First-principles data

Crystal	Method	Interatomic distance from indium to the silicon atom of the leaving ligand in the reactant [angstrom]	Total Mayer-Wiberg bond order to the leaving ligand	Relaxed bond force constant k_relaxed for the bond that dissociates [N/m]	Total Bader charge of the departing ligand in the reactant complex [e]	Bond snapping energy (electronic, unrelaxed fragments) [kJ mol⁻¹]
gas-phase reaction In(SiH3)3 → In(SiH3)2 + SiH3	PBE0-D3(BJ)	2.586	0.95	114	-0.15	257
the gas-phase reaction InH2(SiMe3) → InH2 + SiMe3	PBE0-D3(BJ)	2.589	0.92	115	-0.03	261